Simulation summary

| Formula | Space group | experimental value | Method | Bulk elastic modulus [GPa] |
|---|---|---|---|---|
| Ti2CoPd | P4/mmm | - | DFT-PBEsol | 178 |
| Rb2Ag2CdHgSe4 | C222 | - | DFT-PBEsol | 28 |
| Fe2PdNi6 | C2/m | - | MACE-MPA-0 (machine-learned potential) | 197 |
| Pd4Au3In2 | C2/m | - | DFT-PBEsol | 165 |
| Ag3Cu2 | I4/mmm | - | MEAM (force field) | 123 |
| Co3Ni3Cu | P63/m | - | DFT-PBEsol | 225 |
| Ta5Mo4Co | P4/mmm | - | DFT-PBEsol | 244 |
| Fe4Co8InGa3 | Pm-3m | - | PET-OMat-S (machine-learned potential) | 181 |
| Nb4Pd8TlInGa2 | Fmmm | - | DFT-PBEsol | 176 |
| Zr3Ti3CoSe2 | P-62m | - | MACE-MPA-0 (machine-learned potential) | 145 |
| Sr3Au2SnPb3 | Cm | - | DFT-PBEsol | 42 |
| CdHg2ZnS4 | I-42m | - | SevenNet-0 (machine-learned potential) | 53 |
| Ag2HgSiS4 | Pmn21 | - | PET-OMat-S (machine-learned potential) | 53 |
| AuCu4MgZn3 | Fmm2 | - | SevenNet-l3i5 (machine-learned potential) | 104 |
| SbAt3 | R-3 | - | optB88-vdW | 12 |
| ZrI2Cl | Amm2 | - | PET-OMat-S+D3(BJ) (machine-learned potential) | 13 |
| Li2MgCoF6 | R3 | - | DFT-r2SCAN | 82 |
| Zr2Ir3In2 | R-3m | - | DFT-HSE06 | 167 |
| Ni5Si | Pmmn | - | MACE-MPA-0 (machine-learned potential) | 206 |
| Ta2Co6B | Fm-3m | - | MACE-MPA-0 (machine-learned potential) | 243 |
| NiMo3Al2B4 | Cm | - | SevenNet-l3i5 (machine-learned potential) | 232 |
| Sr2IrGa2 | C2/m | - | DFT-r2SCAN | 47 |
| HfPd5Cu2 | I4/mmm | - | DFT-PBEsol | 193 |
| PdSnTeSe3 | P21 | - | PET-MAD-S 1.6 (machine-learned potential) | 20 |
| Y2Ti2Ga2B | C2/m | - | MACE-MPA-0 (machine-learned potential) | 57 |
| LaPdZnGa2 | I-4m2 | - | DFT-PBEsol | 96 |
| Mg6Bi2N | Fm-3m | - | MACE-MPA-0 (machine-learned potential) | 45 |
| CoPt5Ni4 | P4/mmm | - | SevenNet-0 (machine-learned potential) | 246 |
| PuSe | Fm-3m | bulk modulus = 98 GPa | DFT-PBEsol | 76 |
| BaCa3Pd | P63/mmc | - | PET-MAD-S 1.6 (machine-learned potential) | 18 |
| Ca3AuSn3Ge2 | P-62m | - | PET-OMAD-S (machine-learned potential) | 55 |
| ordered Ag8Si0.5Ge0.5 | C2/m | - | GFN1-xTB (tight binding) | 113 |